Calculated properties

Task: estimate the r²SCAN with a full core hole result for an O atom (of a hydroxyl; neighbours Zn at 1.93 Å (which has 4 O), In at 2.13 Å (6 O), Zn at 2.17 Å (5 O); H at 0.979 Å; 0.98 Å from the defect) at interstitial H (charge +1; as a hydroxyl; nearest metals Zn at 2.2 Å, Zn at 2.4 Å, In at 2.5 Å, Ga at 2.7 Å and Ga at 2.8 Å) in a-InGaZnO4 (smeared by 1 eV, energy axis anchored to the peak position measured for ZnO) (remark: not checked against measurements; a learned potential made the glass).
Answer: σ_peak of the O K-edge absorption (single peak) 1.29 Mb

Q: What does r²SCAN+rVV10 give for a Sn atom (in C6H20HfN3O3Sn; bonded to 3 O and N, and to 2 O of the surface) of the adsorbed product of the step Sn-O-H* + Hf(NMe2)4 → Sn-O-Hf(NMe2)3* + HNMe2 (earlier: SnCl4 binds at O-H and loses Cl as HCl, then H2O replaces the grafted group's Cl with OH, releasing HCl (three times)) on hydroxylated α-cristobalite SiO2(101) (single silanols, 4.9 OH/nm²) (surface coverage 0.61 nm⁻²) (remark: the product may have lower forms)?
A: The Sn-O bond length (min) is 2.00 Å, the maximum Sn–O bond length is 2.09 Å, the length of the Sn–N bond is 2.22 Å, the shortest adsorbate–surface Sn–O distance is 1.97 Å, the longest Sn–O(surf) bond length is 2.28 Å and the vertical distance above the highest heavy atom of the adsorbate-free surface is 1.1 Å.